First-principles data

## WRu₂ intermetallic (space group I4₁/amd), (001) slab, film 11.7 angstroms in thickness
HSE06 results
work function: 5.04 eV

## molybdenum boride MoB, (100) surface slab, ~8 Å thick, outermost Mo replaced by Ta
optB86b-vdW results
work function: 4.77 eV

## Pt3Cu4 (space group I4/mmm), (100) surface, 5.5 Å film
r2SCAN+SOC results
work function: 5.44 eV

## Nb₂FeGa₃ intermetallic (space group P6₃/mmc), (101̄0) slab, film 4.4 angstroms in thickness
SOGGA results
work function: 4.05 eV

## Pt₂CuIn intermetallic (space group I4/mmm), (100) slab, film 4.0 angstroms in thickness
r2SCAN+SOC results
work function: 4.81 eV

## V8Pt, (101) film, about 11 Å thick ({310} on the underlying cubic axes), with Cr for the outermost V
PBEsol results
work function: 4.03 eV

## scandium bismuth oxide Sc₂BiO (space group P4/nmm), (001) slab, film 8.3 angstroms in thickness
PBEsol results
work function: 3.27 eV

## CaPtAl intermetallic (space group P4/nmm), (100) slab, film 6.3 angstroms in thickness
HSE06 results
work function: 3.36 eV

## lanthanum platinum germanide La₃Pt₂Ge₄ (space group C2/m), (010) slab, film 8.7 angstroms in thickness
PBEsol results
work function: 3.76 eV

## PdAgZn2 (space group Fm-3m), (110) surface, 8.7 Å film
HISS results
work function: 4.69 eV

## Ni₈Cu₃ intermetallic (space group C2/m), (100) slab, film 11.3 angstroms in thickness
r2SCAN results
remark: doubtful
work function: 4.64 eV

## Ru₂CoNi intermetallic (space group R3̄m), (112̄0) slab, film 6.5 angstroms in thickness
r2SCAN results
remark: doubtful
work function: 4.45 eV

## Hf3TaNi2 (space group Fmm2), (110) surface, 8.8 Å film
r2SCAN+rVV10 results
work function: 4.02 eV

## La₃RhNi₂Sn₃ intermetallic, (101̄0) surface slab, around 13 Å in thickness, indices relative to the ordered structure's axes
PBEsol+SOC results
work function: 2.79 eV

## indium selenide In₈Se, (100) surface slab, ~11 Å thick, outermost In replaced by Ga
r2SCAN results
work function: 4.08 eV

## tantalum tin sulfide TaSn₃S₈ (space group C2/m), isolated sheet, 2-layer slab
r2SCAN results
work function: 5.57 eV

## tantalum molybdenum boride TaMoB (space group Cmcm), (001) slab, film 4.7 angstroms in thickness
PBEsol results
work function: 4.15 eV

## MgZrPdZn intermetallic (space group F4̄3m), (110) slab, film 18.3 angstroms in thickness
HISS results
work function: 3.90 eV

## NbMo₅ intermetallic (space group C2/m), (010) slab, film 8.9 angstroms in thickness
PBEsol results
work function: 4.63 eV

## MgRhNiIn intermetallic (space group F4̄3m), (110) slab, film 6.6 angstroms in thickness
PBEsol results
work function: 4.35 eV

## (001)-oriented Ni₅GeAs₂ surface (space group Immm), film 11.2 angstroms in thickness
r2SCAN+rVV10 results
work function: 5.10 eV

## titanium ruthenium antimonide Ti₂Ru₃Sb₂ (space group R3m), (112̄0) slab, film 6.5 angstroms in thickness
r2SCAN results
work function: 4.19 eV

## (100)-oriented CSi₇ surface (space group C2/m), film 7.5 angstroms in thickness
r2SCAN results
work function: 4.95 eV

## Y4Ir2Pd (space group R-3m), (10-11) surface, 12.3 Å film
optB88-vdW results
work function: 3.14 eV